Computed values

[r2SCAN+rVV10 on rescaled r2SCAN geometries] orthorhombic dinickel silicide [Pnma], Arᵢ diffusion, at rest Ar takes a site of Si and pushes that atom out (remark: not checked against measurements; the whole cell distorts with the interstitial, so it may depend much on the cell's size; the small cell strains the interstitial, raising its energy; the small cell strains the saddle, raising its energy; one hop wasn't confirmed by a DFT saddle, so a barrier may be higher; a lower path may have been missed; reaching this path from the most stable site may cost more): classical migration barrier in the [010] direction (no zero-point correction) = 0.82 eV, energy barrier for [010] diffusion with zero-point vibrational energy from r2SCAN = 0.81 eV